Simulation summary

compound	case	functional	remark	result
isolated Fe⁰–Mo⁰ atom pair	most stable electronic state found, E = 0 for the dissociated atoms	scalar-relativistic MP2	not checked against measurements	interaction energy (0.7 Å apart) 527.5 eV; interaction energy (0.8 Å apart) 289.7 eV; interaction energy (0.9 Å apart) 163.9 eV
zinc blende carborundum	W dopant on a C site (W$_{C}$), 1E20 defects/cm3 of charge +4, W shifted off its lattice site (interstitial-like, adjacent vacancy), phonon scattering by carriers not included	HSE06 (partly with r²SCAN force constants) + T-matrix and Boltzmann transport	the same calculation in r2SCAN missed its lab check on dopants that give free carriers	mean phonon-defect scattering rate from the mass change alone (2 THz) 4.0 ns⁻¹; mean phonon-defect scattering rate from the mass change alone (3 THz) 50 ns⁻¹; mean phonon-defect scattering rate from the mass change alone (4 THz) 700 ns⁻¹; mean phonon-defect scattering rate from the mass change alone (6 THz) 140 ns⁻¹; mean phonon-defect scattering rate from the mass change alone (8 THz) 67 ns⁻¹; mean phonon-defect scattering rate from the mass change alone (12 THz) 78 ns⁻¹
an isolated pair of neutral Ga and Ba atoms	lowest electronic state found, relative to the separate atoms	scalar-relativistic ωB97M-V	not checked against measurements	interaction energy (0.3 Å apart) 10168.4 eV; interaction energy (0.35 Å apart) 6879.7 eV; interaction energy (0.4 Å apart) 4798.7 eV; interaction energy (0.45 Å apart) 3368.3 eV; interaction energy (0.5 Å apart) 2432.2 eV; interaction energy (0.6 Å apart) 1366.9 eV
the gas-phase dissociative electron attachment e⁻ + VS → V + S⁻	-	PBE0-D3(BJ)//ωB97X-D3(BJ)	not checked against measurements; a ground state's spin is unsure	thermochemical threshold energy at 0 K 2.64 eV
bare Cu(111)	trimethylaluminium adsorbed on a full inhibitor layer of acetic acid (bound by AcOH → C2H3O2* + ½ H2; 6.7 per nm²), less one molecule per cell,, 1.48 nm² cell	r²SCAN+rVV10	not checked against measurements; the inhibitors move aside, over an unknown barrier	molecular adsorption energy (negative if bound) -1.25 eV
elementary step SiH$_{3}$F* → SiH$_{3}$* + F* at the Ni/Si-terminated (111) surface of NiSi	-	harmonic transition-state theory on optB88-vdW//rev-vdW-DF2	the same calculation in rev-vdW-DF2 missed its lab check on barriers	log10 of the forward rate constant in s⁻¹ (200 °C) 4.2; log10 of the forward rate constant in s⁻¹ (300 °C) 5.5; log10 of the forward rate constant in s⁻¹ (400 °C) 6.5; log10 of the backward rate constant in s⁻¹ (300 °C, per site at unit coverages) -4.6; log10 of the reaction probability per collision from the gas (300 °C) -6.6
free-standing slab model of the anatase (I41/amd) TiO$_{2}$ (001) surface containing 3 cation layers	adsorbate-free	PBEsol on r²SCAN+rVV10 geometries	not checked against measurements	surface energy (mean of both faces) 1.1 J/m²; magnitude of the difference between its faces' vacuum levels 0.00 eV
isolated Ba⁰–W⁰ atom pair	lowest-energy electronic solution found, head-on encounter, energy as E$_{CM}$	scalar-relativistic ωB97M-V	not checked against measurements; lacks spin-orbit coupling, which matters here	distance of closest approach (at 1 eV) 2.160 Å; distance of closest approach (at 3 eV) 1.992 Å; distance of closest approach (at 10 eV) 1.777 Å; distance of closest approach (at 30 eV) 1.549 Å; distance of closest approach (at 100 eV) 1.270 Å
the second transition state in the aqueous oxidation of the Si-C bond of SiF3-CH3 (a cluster model of a low-k organosilicate) by peracetic acid	3 further explicit waters, etchant at 1 mol/L, multistep oxidation; at this point: C-O forms, Si-C breaks and O-O breaks	ωB97M-V/SMD//B3LYP-D4	probably too high, as this functional overestimates saddles with a long O-O bond	Si-C Wiberg bond order (bond to the leaving group) 0.49; intrinsic atomic orbital charge on the central Si 1.90 e; intrinsic atomic orbital charge on the leaving C -0.79 e
gaseous WF3Cl	name: chlorotrifluorotungsten	ωB97M-V//ωB97X-D3(BJ)	a ground state's spin is unsure	change in the cation's energy on relaxing from the neutral's geometry -0.90 eV; change in the anion's energy on relaxing from the neutral's geometry -0.67 eV
rock salt magnesium monoxide	magnesium divacancy (V$_{Mg}$–V$_{Mg}$), ground-state structure at each charge state q	DD-r²SCAN	not checked against measurements	relaxation volume (charge -2, Fermi level at the valence band top) 6.8 Å³; relaxation volume (charge -2, Fermi level at the conduction band bottom) -13.9 Å³
electron-induced cleavage of a free IrO(OH) molecule into neutral IrO, the OH⁺ fragment ion and 2 outgoing electrons	-	CCSD(T)//ωB97X-D3(BJ)	not checked against measurements; some of this molecule's thresholds have a large triples correction; a ground state's spin is unsure	thermochemical threshold energy at 0 K 17.71 eV